Calculated properties

Q: What does r2SCAN+rVV10 give for Ge18S58Se24 glass (remark: a learned potential made the glass)?
A: The harmonic heat capacity (500 K) is 0.473 J/(g K) and the harmonic heat capacity (600 K) is 0.479 J/(g K).